First-principles data

- CoAl (No. 221), bound F–vacancy pair, with the vacancy on the Al site,, F coordinated by 4 Al and 1 Co, one Co displaced from its lattice site onto the Al sublattice: r2SCAN+rVV10 on rescaled r2SCAN geometries (remark: not checked against measurements; run without spin, though r2SCAN would give the crystal moments; run without spin, though it lies lower with spin) binding energy E_b between the vacancy and the F interstitial (zero-point vibrations omitted, positive if binding is favourable) 2.65 eV, energy released when the vacancy captures an interstitial F atom (positive if exothermic, with r²SCAN zero-point correction) 2.69 eV
- Rh (Fm-3m), F trapped at a vacancy, F next to 9 Rh: r2SCAN+rVV10 on rescaled r2SCAN geometries (remark: not checked against measurements) binding energy E_b between the vacancy and the F interstitial (zero-point vibrations omitted, positive if binding is favourable) 3.44 eV, energy released when the vacancy captures an interstitial F atom (positive if exothermic, with r²SCAN zero-point correction) 3.50 eV